First-principles data

3C-silicon carbide, Si-site Bi (Bi_Si), N_defect = 1e20 cm^-3, charge state +1, free-carrier scattering omitted
functional: HSE06 (partly with r²SCAN force constants) + T-matrix and Boltzmann transport
remark: the same calculation in r2SCAN missed its lab check on dopants that give free carriers; the defect's scattering is probably a little low; from a small supercell, whose images affect the defect strongly
avg. phonon-defect scattering rate (ΔIFC only, f = 2 THz): 0.028 ns⁻¹
avg. phonon-defect scattering rate (ΔIFC only, f = 3 THz): 0.19 ns⁻¹
avg. phonon-defect scattering rate (ΔIFC only, f = 4 THz): 0.92 ns⁻¹
avg. phonon-defect scattering rate (ΔIFC only, f = 6 THz): 11 ns⁻¹
avg. phonon-defect scattering rate (ΔIFC only, f = 8 THz): 77 ns⁻¹
avg. phonon-defect scattering rate (ΔIFC only, f = 12 THz): 30 ns⁻¹